Simulation summary

crystal & symmetry & system & functional & result \\
\hline
SiN2 & Pa-3 & Ni substituting for N, 1 in 32 & PBEsol+SOC & total magnetization of the cell 0.999 μ_B; maximum local spin moment 0.457 μ_B; max. abs. orbital moment on a single atom 0.002 μ_B \\
monoclinic AsNbO$_{4}$ & Pc, #7 & chlorine replacing oxygen (ClO) (site 3 of 4), 1 out of 16 & r2SCAN & total magnetization of the cell 1 μ_B; maximum local spin moment 0.448 μ_B \\
double perovskite TiLa$_{2}$MgO$_{6}$ & - & bromine replacing oxygen (BrO) (site 3 of 3), 1 out of 24 & ωB97X & total magnetization of the cell 1 μ_B; maximum local spin moment 0.638 μ_B \\
hexagonal Mg$_{2}$Ge$_{3}$O$_{8}$ & P6$_{3}$mc, #186 & neutral magnesium vacancy (VMg) (6-fold site), 26 atoms per supercell & BLYP & total magnetization of the cell 2 μ_B; maximum local spin moment 0.314 μ_B \\